Simulation summary

Crystal & Case & Method & Remark & Shortest Ni–Si bond length [Å] & Largest bond length d(Ni–Si) [Å] & Bond length between surface Ni and adsorbate C [Å] \\
\hline
clean (010) face of orthorhombic NiSi (Pnma, shortest axis b) & surface Ni atom (bonded to 4 Si, and to C of the adsorbate; 0.3 Å above the adsorbate-free surface's top heavy atom; one of 2 alike) beside intact adsorbed W(CO)6, at a coverage of 0.89/nm² & r²SCAN+rVV10 & the thin slab distorts; the surface is metastable, as it has a lower form; a bond of the surface opens & 2.32 & 2.47 & 1.88 \\